According to DD-PBE0 on HSE06 geometries, antisite N on the B sublattice complexed with antisite N on the B sublattice in h-BN (at the measured lattice, charge -1, spin 1/2, about C1 symmetry) (remark: a lower, rearranged state exists) has a total spin population on the B atoms of 0.13 electrons and a total spin population on the N atoms of 0.87 electrons.